Simulation summary

Compound, System, Theory, Remark, Result
the reaction Rh(MeCp)(chd)* → Rh(cyclo[C(CH2)CHCHCHCH])(chd)* + H* on Rh(111) precovered with 5.7 NH per nm², "1.57 nm² cell, chd: 1,3-cyclohexadiene", rev-vdW-DF2, "this method missed its lab check on clean surfaces' barriers; the barrier may be far too high, as the path may not begin at the reactant's lowest pose; any barrier to entering the layer is left out", energy of the transition state relative to the gas-phase reactant 0.26 eV
the reaction MoO2Br2* → MoO2Br* + Br* on Si-terminated Mo3Si(110) precovered with 17.7 Mo per nm², 1.35 nm² cell, optB88-vdW//rev-vdW-DF2, the same calculation in rev-vdW-DF2 missed its lab check on clean surfaces' barriers, energy of the transition state relative to the gas-phase reactant -7.44 eV
"HCOOH* → COOH* + H* on Mo(110), 1.1 C6H5CH3 per nm² precoverage", 1.75 nm² cell, rev-vdW-DF2, "this method missed its lab check on clean surfaces' barriers; the barrier may be too high, as the path starts above the reactants' lowest state; any barrier to entering the layer is left out", energy of the transition state relative to the gas-phase reactant -1.32 eV
elementary step *SiH2I2 → *SiHI2 + *H on Si-terminated C54-TiSi2(111) in the presence of 4.4 preadsorbed CH3CH(CH3)O per nm², 1.36 nm² cell, rev-vdW-DF2, "this method missed its lab check on clean surfaces' barriers; the layer has a lower arrangement that the search missed; the surface itself rearranges; counts from the reactant's rearranged layer; the top may be too high, as its layer is in a higher form than the reactant's; the search may have missed a lower arrangement of the layer", energy of the transition state relative to the gas-phase reactant 1.83 eV
the reaction RuCl4* → RuCl3* + Cl* on Ru/Si-terminated CsCl-type RuSi(110) precovered with 4.1 N(CH3)2 per nm², 0.97 nm² cell, optB88-vdW//rev-vdW-DF2, "the same calculation in rev-vdW-DF2 missed its lab check on clean surfaces' barriers; the saddle has no imaginary mode on a rigid slab; the surface itself rearranges; the layer rearranges into a higher form than its reference, and a lower one may exist; any barrier to entering the layer is left out", energy of the transition state relative to the gas-phase reactant -1.30 eV
decomposition of *HCOOH to *HCO and *OH on CH3-modified Ru(0001) (CH3 coverage 5.9 nm⁻²), 1.02 nm² cell, RPBE//rev-vdW-DF2, any barrier to entering the layer is left out, energy of the transition state relative to the gas-phase reactant 0.62 eV
reaction Ir(MeCp)(cod)* → Ir(cyclo[C(CH2)CHCHCHCH])(cod)* + H* on Ir(111) precovered with 5.6 CO per nm², "1.61 nm² cell, cod: 1,5-cyclooctadiene", r²SCAN+rVV10//rev-vdW-DF2, the same calculation in rev-vdW-DF2 missed its lab check on clean surfaces' barriers; any barrier to entering the layer is left out, energy of the transition state relative to the gas-phase reactant -0.79 eV
SiH4(a) → SiH3(a) + H(a) on Si-terminated TaSi2(10-12) predosed to a coverage of 19.6 F atoms/nm², 1.53 nm² cell, r²SCAN+rVV10//rev-vdW-DF2, "the same calculation in rev-vdW-DF2 missed its lab check on clean surfaces' barriers; the layer has a lower arrangement that the search missed; the surface itself rearranges; may include a further rebuilding of the surface; only an estimate, as no saddle converged; a reactant or product has no intact minimum", energy of the transition state relative to the gas-phase reactant 2.20 eV
CH3CHCH2* → CH3CCH2* + H* on θ-CuAl2(101) (Al/Cu-terminated), -, RPBE//rev-vdW-DF2, -, energy of the transition state relative to the gas-phase reactant 1.61 eV
"SiH2I2* ⟶ SiH2I* + I* on a 19.1 nm⁻² Ir-precovered, Si-terminated IrSi(011) surface (b < a < c)", 1.57 nm² cell, RPBE//rev-vdW-DF2, the surface itself rearranges; the saddle is mainly another motion than the bond's breaking, energy of the transition state relative to the gas-phase reactant -0.11 eV
elementary step Co(CO)4* → Co(CO)3* + CO* on the Co/Si termination of CoSi(100) in the presence of 13.7 preadsorbed Si atoms/nm², 1.17 nm² cell, r²SCAN+rVV10//rev-vdW-DF2, the same calculation in rev-vdW-DF2 missed its lab check on clean surfaces' barriers; the saddle has no imaginary mode on a rigid slab; the surface itself rearranges; the slab's lower magnetic state isn't used, energy of the transition state relative to the gas-phase reactant -2.11 eV
Al(CH3)2Cl(a) → Al(CH3)2(a) + Cl(a) on Al-terminated RuAl(100) predosed to a coverage of 16.7 O atoms/nm², 1.07 nm² cell, rev-vdW-DF2, this method missed its lab check on clean surfaces' barriers; the layer has a lower arrangement that the search missed; the surface itself rearranges; counts from the reactant's rearranged layer; any barrier to entering the layer is left out, energy of the transition state relative to the gas-phase reactant -2.37 eV
reaction Al(EtCp)(CH3)2* → Al(EtCp)(CH3)* + CH3* on Al-terminated NiAl(100), -, RPBE//rev-vdW-DF2, -, energy of the transition state relative to the gas-phase reactant -0.51 eV
the reaction AlH(CH3)2* → Al(CH3)2* + H* on Al-terminated Al3Ta(110) precovered with 7.2 Br per nm², 1.4 nm² cell, r²SCAN+rVV10//rev-vdW-DF2, "the same calculation in rev-vdW-DF2 missed its lab check on clean surfaces' barriers; the layer has a lower arrangement that the search missed; the barrier may be too high, as the path starts above the reactants' lowest state; the saddle has no imaginary mode on a rigid slab; the surface itself rearranges; counts from the reactant's rearranged layer; the top may be too high, as its layer is in a higher form than the reactant's; may include a further rebuilding of the surface; any barrier to entering the layer is left out", energy of the transition state relative to the gas-phase reactant -0.19 eV
"dissociation of one N(CH3)2 ligand from adsorbed Al(N(CH3)2)3, giving Al(N(CH3)2)2* and N(CH3)2*, on Al/Sc-terminated Al3Sc(111) at a Cl precoverage of 6.9 nm⁻²", 2.03 nm² cell, r²SCAN+rVV10//rev-vdW-DF2, the same calculation in rev-vdW-DF2 missed its lab check on clean surfaces' barriers, "energy of the transition state relative to the gas-phase reactant -0.87 eV; energy of the transition state less that on the clean surface, both relative to the gas 0.75 eV"
"elementary step AlH(CH3)2* → Al(CH3)2* + H* on RhAl(110) (Al/Rh termination, CH3 precoverage 7.9 nm⁻²)", 1.01 nm² cell, rev-vdW-DF2, "this method missed its lab check on clean surfaces' barriers; the surface itself rearranges; the layer rearranges into a higher form than its reference, and a lower one may exist; any barrier to entering the layer is left out", energy of the transition state relative to the gas-phase reactant -0.22 eV